First-principles data

[r2SCAN] CaZn2 in P63/mmc: single-axis rms displacement u_rms (Ca, 0 K) = 0.053 Å, single-axis rms displacement u_rms (Zn, 0 K) = 0.050 Å
[r2SCAN+U] tetragonal Mg1 Mn1 O8 Se2 in I-4m2: single-axis rms displacement u_rms (Mg, 0 K) = 0.062 Å, single-axis rms displacement u_rms (Mn, 0 K) = 0.046 Å, single-axis rms displacement u_rms (Se, 0 K) = 0.036 Å, single-axis rms displacement u_rms (O, 0 K) = 0.064 Å
[r2SCAN] cubic Au1 S1 Ta5 in F-43m: single-axis rms displacement u_rms (Ta, 0 K) = 0.028 Å, single-axis rms displacement u_rms (Au, 0 K) = 0.029 Å, single-axis rms displacement u_rms (S, 0 K) = 0.046 Å
[r2SCAN+U+rVV10] CdCl2-type nickelous chloride: single-axis rms displacement u_rms (Ni, 0 K) = 0.046 Å, single-axis rms displacement u_rms (Cl, 0 K) = 0.053 Å
[r2SCAN] AlB2-type NbB2 in P6/mmm: single-axis rms displacement u_rms (Nb, 0 K) = 0.031 Å, single-axis rms displacement u_rms (B, 0 K) = 0.052 Å
[r2SCAN] tetragonal Ba1 Mg4 Si3 in P4/mmm: single-axis rms displacement u_rms (Ba, 0 K) = 0.039 Å, single-axis rms displacement u_rms (Mg, 0 K) = 0.059 Å, single-axis rms displacement u_rms (Si, 0 K) = 0.053 Å
[r2SCAN+rVV10] triclinic Al2 O12 Si4 in P-1: single-axis rms displacement u_rms (Al, 0 K) = 0.043 Å, single-axis rms displacement u_rms (Si, 0 K) = 0.040 Å, single-axis rms displacement u_rms (O, 0 K) = 0.055 Å
[r2SCAN+rVV10] monoclinic Ba2 S8 Zr3 in C2/m: single-axis rms displacement u_rms (Ba, 0 K) = 0.042 Å, single-axis rms displacement u_rms (Zr, 0 K) = 0.042 Å, single-axis rms displacement u_rms (S, 0 K) = 0.055 Å
[r2SCAN+U] denningite-type CuMnTe4O10: single-axis rms displacement u_rms (Cu, 0 K) = 0.045 Å, single-axis rms displacement u_rms (Mn, 0 K) = 0.046 Å, single-axis rms displacement u_rms (Te, 0 K) = 0.035 Å, single-axis rms displacement u_rms (O, 0 K) = 0.061 Å
[r2SCAN] tetragonal Cd1 Cu4 S8 Sn2 Zn1 in P-42m: single-axis rms displacement u_rms (Cu, 0 K) = 0.054 Å, single-axis rms displacement u_rms (Cd, 0 K) = 0.045 Å, single-axis rms displacement u_rms (Zn, 0 K) = 0.049 Å, single-axis rms displacement u_rms (Sn, 0 K) = 0.038 Å, single-axis rms displacement u_rms (S, 0 K) = 0.051 Å
[r2SCAN] monoclinic Mg2V2O7 (magnesium pyrovanadate) in C2/m: single-axis rms displacement u_rms (Mg, 0 K) = 0.054 Å, single-axis rms displacement u_rms (V, 0 K) = 0.041 Å, single-axis rms displacement u_rms (O, 0 K) = 0.063 Å
[r2SCAN] tetragonal As2 La1 Ru2 in I4/mmm: single-axis rms displacement u_rms (La, 0 K) = 0.038 Å, single-axis rms displacement u_rms (Ru, 0 K) = 0.039 Å, single-axis rms displacement u_rms (As, 0 K) = 0.041 Å
[r2SCAN] KReO4 in I41/a: single-axis rms displacement u_rms (K, 0 K) = 0.062 Å, single-axis rms displacement u_rms (Re, 0 K) = 0.038 Å, single-axis rms displacement u_rms (O, 0 K) = 0.069 Å
[r2SCAN] orthorhombic Bi2 Nb1 Rh2 Y1 in Pmn21: single-axis rms displacement u_rms (Y, 0 K) = 0.037 Å, single-axis rms displacement u_rms (Nb, 0 K) = 0.035 Å, single-axis rms displacement u_rms (Rh, 0 K) = 0.035 Å, single-axis rms displacement u_rms (Bi, 0 K) = 0.030 Å
[r2SCAN+U] orthorhombic Ba1 F2 Fe2 O7 P2 in Pmmn: single-axis rms displacement u_rms (Ba, 0 K) = 0.039 Å, single-axis rms displacement u_rms (Fe, 0 K) = 0.044 Å, single-axis rms displacement u_rms (P, 0 K) = 0.040 Å, single-axis rms displacement u_rms (O, 0 K) = 0.058 Å, single-axis rms displacement u_rms (F, 0 K) = 0.069 Å
[r2SCAN] tetragonal Te4 Zr5 in I4/m: single-axis rms displacement u_rms (Zr, 0 K) = 0.037 Å, single-axis rms displacement u_rms (Te, 0 K) = 0.035 Å